Calculated properties

| crystal | space group | theory | shear modulus [GPa] | Young's modulus [GPa] |
|---|---|---|---|---|
| ordered CdTe0.75S0.25 | Pmm2 | r²SCAN+rVV10 | 14 | 38 |
| BCo6Sn2 | Fm-3m | DFT (r2SCAN) | 60 | 161 |